{"formula": "Ti6V6Mn2Cu", "sg": "Fmmm", "xc": "DFT-PBEsol", "density of states within about 0.4 eV of the Fermi level [states/eV per atom]": 1.260, "shear modulus (Hill average) [GPa]": 49.36, "Young's modulus (Hill average) [GPa]": 134.5, "highest zone-centre vibration of the computed cell [cm⁻¹]": 287.9, "energy of mixing from Ti2V2Mn and Ti2V2Cu in the I4/mmm structure [meV/atom]": 2.931, "Poisson's ratio (Hill average)": 0.363}
{"formula": "MgRu2Sn2", "sg": "P4/mbm", "case": "neutral antisite Mg on the Ru sublattice, 30-site supercell", "xc": "DFT-r2SCAN", "density of states within about 0.4 eV of the Fermi level [states/eV per atom]": 0.375}
{"formula": "full-Heusler ScAu2Al", "case": "Cd substitutional on Al, substituted fraction x = 1/8", "xc": "DFT-r2SCAN", "density of states within about 0.4 eV of the Fermi level [states/eV per atom]": 0.415}
{"formula": "NbW2MoS8", "sg": "Pmm2", "case": "neutral W vacancy (site 1 of 2), 24-atom cell", "xc": "r2SCAN+D3(BJ)", "density of states within about 0.4 eV of the Fermi level [states/eV per atom]": 0.522}
{"formula": "SrZn4Si3", "sg": "P4/mmm", "xc": "DFT-PBEsol", "density of states within about 0.4 eV of the Fermi level [states/eV per atom]": 0.223}
{"formula": "Sr3Fe2CoO9", "sg": "P-3m1", "case": "Ta substituting for Sr (site 1 of 2), 1 in 9", "xc": "DFT-HSE06", "remark": "doubtful: the cells may be in different spin or electronic states, so their differences needn't come from the stated change", "density of states within about 0.4 eV of the Fermi level [states/eV per atom]": 0.018, "net spin moment of the cell [μB]": 24}
{"formula": "Fe5PtPd2Ni2", "sg": "P4mm", "case": "Co substitutional on Fe (next to 4 Fe, 4 Ni and 4 Pd), doped with 10% cobalt", "xc": "DFT-r2SCAN", "density of states within about 0.4 eV of the Fermi level [states/eV per atom]": 0.631, "spin polarisation near the Fermi level [%]": -54.96, "net spin moment of the cell [μB]": 33.71, "largest spin moment on one atom [μB]": 3.152}
{"formula": "Cs2NaVCl6", "sg": "Fm-3m", "case": "Te substitutional on Cl, doped with 16.7% tellurium", "xc": "r2SCAN+SOC", "density of states within about 0.4 eV of the Fermi level [states/eV per atom]": 0.125, "net spin moment of the cell [μB]": 1.024, "largest spin moment on one atom [μB]": 1.790, "largest orbital moment on one atom, in size [μB]": 0.077}
{"formula": "Nb3SnC", "sg": "Cmcm", "xc": "MS-B86bl", "density of states within about 0.4 eV of the Fermi level [states/eV per atom]": 0.562}
{"formula": "manganese distannide", "sg": "I4/mcm", "xc": "DFT-r2SCAN", "density of states within about 0.4 eV of the Fermi level [states/eV per atom]": 0.587, "spin polarisation near the Fermi level [%]": -36.07, "largest spin moment on one atom [μB]": 3.772, "experiment": "ordered moment 2.33 μB (for Mn)"}
{"formula": "PdNi2S4", "sg": "I4_1/amd", "xc": "DFT-r2SCAN", "density of states within about 0.4 eV of the Fermi level [states/eV per atom]": 0.541}
{"formula": "Ti4ZnN2", "sg": "Cmcm", "case": "neutral Ti vacancy (3-fold site), 42-site supercell", "xc": "SCAN+rVV10", "density of states within about 0.4 eV of the Fermi level [states/eV per atom]": 0.475}
{"formula": "SrRhF6", "sg": "R-3m", "xc": "rev-vdW-DF2", "density of states within about 0.4 eV of the Fermi level [states/eV per atom]": 0.640, "spin polarisation near the Fermi level [%]": -53.28, "largest spin moment on one atom [μB]": 0.644}
{"formula": "Sr5Al5Sn", "sg": "P-6m2", "xc": "SCAN+rVV10", "remark": "doubtful", "density of states within about 0.4 eV of the Fermi level [states/eV per atom]": 0.365}
{"formula": "super-Cmcm indium(III) antimonide", "case": "Bi substitutional on In (site 2 of 2), substituted fraction x = 1/12", "xc": "GAM", "density of states within about 0.4 eV of the Fermi level [states/eV per atom]": 0.391}
{"formula": "V8W5", "sg": "R-3m", "case": "neutral W vacancy (15-fold site), 52-site supercell", "xc": "optB88-vdW", "density of states within about 0.4 eV of the Fermi level [states/eV per atom]": 1.054}
{"formula": "Zr7In", "sg": "Fm-3m", "case": "neutral H interstitial, 32-site supercell", "xc": "DFT-PBEsol", "density of states within about 0.4 eV of the Fermi level [states/eV per atom]": 1.327}
{"formula": "Y8NSe3S3", "sg": "R-3m", "case": "neutral Y vacancy (5-fold site), 30-site supercell", "xc": "DFT-HSE06", "density of states within about 0.4 eV of the Fermi level [states/eV per atom]": 0.329}
{"formula": "Pt8Al21", "sg": "I41/a", "case": "Ga substituting for Pt (10-fold site), 1 in 16", "xc": "optB88-vdW", "density of states within about 0.4 eV of the Fermi level [states/eV per atom]": 0.224}
{"formula": "MgY2Ag", "sg": "Fm-3m", "case": "Pt substitutional on Ag, substituted fraction x = 1/8", "xc": "DFT-r2SCAN", "density of states within about 0.4 eV of the Fermi level [states/eV per atom]": 0.820}
{"formula": "Y4HfZrAs5P", "sg": "Cm", "xc": "DFT-r2SCAN", "density of states within about 0.4 eV of the Fermi level [states/eV per atom]": 0.276, "energy of mixing from Y4Hf2As5P and Y4Zr2As5P in the Cm structure [meV/atom]": -0.170}
{"formula": "NbWMoS6", "sg": "P3m1", "xc": "GFN1-xTB (tight binding)", "remark": "doubtful: it relaxed to a cell whose proportions differ from the given one's by over 8%", "density of states within about 0.4 eV of the Fermi level [states/eV per atom]": 0.339}
{"formula": "TaRuCo2", "sg": "I4/mmm", "case": "neutral Ru vacancy, 32-site supercell", "xc": "DFT-HSE06", "density of states within about 0.4 eV of the Fermi level [states/eV per atom]": 0.647}
{"formula": "Pd2AgCu5", "sg": "I4/mmm", "case": "Au substitutional on Cu (next to 2 Ag, 6 Cu and 4 Pd), substituted fraction x = 1/20", "xc": "DFT-PBEsol", "density of states within about 0.4 eV of the Fermi level [states/eV per atom]": 0.357}